Formula & Symmetry & System & Method & Remark & Result \\
\hline
MoO$_3$ & Cmcm, no. 63 & hole carriers & HSE06 with spin–orbit coupling & - & 900 K Seebeck coefficient when doped to 1e+18 carriers per cubic centimeter 382 μV/K; 900 K Seebeck coefficient when doped to 1e+19 carriers per cubic centimeter 563 μV/K; 900 K Seebeck coefficient when doped to 1e+20 carriers per cubic centimeter 370 μV/K; 900 K Seebeck coefficient when doped to 1e+21 carriers per cubic centimeter 173 μV/K \\
α-Ta2C & P-3m1 & holes & HSE06 with spin–orbit coupling & - & 900 K Seebeck coefficient when doped to 1e+18 carriers per cubic centimeter -78 μV/K; 900 K Seebeck coefficient when doped to 1e+19 carriers per cubic centimeter -78 μV/K; 900 K Seebeck coefficient when doped to 1e+20 carriers per cubic centimeter -78 μV/K; 900 K Seebeck coefficient when doped to 1e+21 carriers per cubic centimeter -64 μV/K \\
BiNd$_2$N & P4/nmm, no. 129 & n-type carriers & r²SCAN with spin–orbit coupling & The undoped crystal's own electrons and holes change the coefficient by 10 μV/K or more up to 10²⁰ per cm³ at 300 K, up to 10²⁰ at 600 K and up to 10²¹ at 900 K, and the second set's often at heavier doping and lower temperature too. Those values, of which some even have their sign reversed, hang on the overlap, and on giving electrons and holes the same relaxation time. r2SCAN can close a real gap. In the DFT code and without spin-orbit coupling, HSE06 gives these bands no gap & 900 K Seebeck coefficient when doped to 1e+18 carriers per cubic centimeter -5 μV/K; 900 K Seebeck coefficient when doped to 1e+19 carriers per cubic centimeter -6 μV/K; 900 K Seebeck coefficient when doped to 1e+20 carriers per cubic centimeter -17 μV/K; 900 K Seebeck coefficient when doped to 1e+21 carriers per cubic centimeter -73 μV/K \\
Al$_8$C$_3$N$_4$ & R$\bar{3}$m, no. 166 & hole carriers & r²SCAN with spin–orbit coupling & The undoped crystal's own electrons and holes change the coefficient by 10 μV/K or more up to 10²¹ per cm³ at 300 K, up to 10²¹ at 600 K and up to 10²¹ at 900 K, and the second set's often at heavier doping and lower temperature too. Those values, of which some even have their sign reversed, hang on the overlap, and on giving electrons and holes the same relaxation time. r2SCAN can close a real gap. HSE06 gives these bands no gap & 900 K Seebeck coefficient when doped to 1e+18 carriers per cubic centimeter -3 μV/K; 900 K Seebeck coefficient when doped to 1e+19 carriers per cubic centimeter -3 μV/K; 900 K Seebeck coefficient when doped to 1e+20 carriers per cubic centimeter -3 μV/K; 900 K Seebeck coefficient when doped to 1e+21 carriers per cubic centimeter -2 μV/K \\
CdLiBO$_3$ & P$\bar{6}$, no. 174 & hole carriers & HSE06 with spin–orbit coupling & - & 900 K Seebeck coefficient when doped to 1e+18 carriers per cubic centimeter 720 μV/K; 900 K Seebeck coefficient when doped to 1e+19 carriers per cubic centimeter 522 μV/K; 900 K Seebeck coefficient when doped to 1e+20 carriers per cubic centimeter 325 μV/K; 900 K Seebeck coefficient when doped to 1e+21 carriers per cubic centimeter 142 μV/K \\
ZnY$_2$S$_4$ & Fd$\bar{3}$m, no. 227 & hole carriers & r²SCAN with spin–orbit coupling & The undoped crystal's own electrons and holes change the coefficient by 10 μV/K or more up to 10¹⁸ per cm³ at 900 K, and the second set's often at heavier doping and lower temperature too. Those values hang on the gap, and on giving electrons and holes the same relaxation time. r2SCAN usually makes a gap too narrow. HSE06 gives these bands a gap of 1.61 eV & 900 K Seebeck coefficient when doped to 1e+18 carriers per cubic centimeter 677 μV/K; 900 K Seebeck coefficient when doped to 1e+19 carriers per cubic centimeter 535 μV/K; 900 K Seebeck coefficient when doped to 1e+20 carriers per cubic centimeter 339 μV/K; 900 K Seebeck coefficient when doped to 1e+21 carriers per cubic centimeter 158 μV/K \\
foordite Nb$_2$SnO$_6$ & - & n-type carriers & HSE06 with spin–orbit coupling & - & 900 K Seebeck coefficient when doped to 1e+18 carriers per cubic centimeter -795 μV/K; 900 K Seebeck coefficient when doped to 1e+19 carriers per cubic centimeter -597 μV/K; 900 K Seebeck coefficient when doped to 1e+20 carriers per cubic centimeter -399 μV/K; 900 K Seebeck coefficient when doped to 1e+21 carriers per cubic centimeter -203 μV/K \\
BaCu2SiS4 & I222 & holes & r²SCAN with spin–orbit coupling & - & 900 K Seebeck coefficient when doped to 1e+18 carriers per cubic centimeter 587 μV/K; 900 K Seebeck coefficient when doped to 1e+19 carriers per cubic centimeter 390 μV/K; 900 K Seebeck coefficient when doped to 1e+20 carriers per cubic centimeter 202 μV/K; 900 K Seebeck coefficient when doped to 1e+21 carriers per cubic centimeter 64 μV/K \\
MgSc2SnO6 & R3 & holes & r²SCAN with spin–orbit coupling & - & 900 K Seebeck coefficient when doped to 1e+18 carriers per cubic centimeter 904 μV/K; 900 K Seebeck coefficient when doped to 1e+19 carriers per cubic centimeter 705 μV/K; 900 K Seebeck coefficient when doped to 1e+20 carriers per cubic centimeter 507 μV/K; 900 K Seebeck coefficient when doped to 1e+21 carriers per cubic centimeter 308 μV/K \\
SrSnSe2 & Cm & electrons & HSE06 with spin–orbit coupling & - & 900 K Seebeck coefficient when doped to 1e+18 carriers per cubic centimeter -336 μV/K; 900 K Seebeck coefficient when doped to 1e+19 carriers per cubic centimeter -322 μV/K; 900 K Seebeck coefficient when doped to 1e+20 carriers per cubic centimeter -155 μV/K \\
ZrSc$_2$Ag$_2$S$_6$ & P$\bar{3}$1m, no. 162 & hole carriers & HSE06 with spin–orbit coupling & - & 900 K Seebeck coefficient when doped to 1e+18 carriers per cubic centimeter 733 μV/K; 900 K Seebeck coefficient when doped to 1e+19 carriers per cubic centimeter 535 μV/K; 900 K Seebeck coefficient when doped to 1e+20 carriers per cubic centimeter 337 μV/K; 900 K Seebeck coefficient when doped to 1e+21 carriers per cubic centimeter 143 μV/K \\
Mg3Sn(CO3)4 & R32 & electrons & r²SCAN with spin–orbit coupling & - & 900 K Seebeck coefficient when doped to 1e+18 carriers per cubic centimeter -758 μV/K; 900 K Seebeck coefficient when doped to 1e+19 carriers per cubic centimeter -559 μV/K; 900 K Seebeck coefficient when doped to 1e+20 carriers per cubic centimeter -362 μV/K; 900 K Seebeck coefficient when doped to 1e+21 carriers per cubic centimeter -171 μV/K \\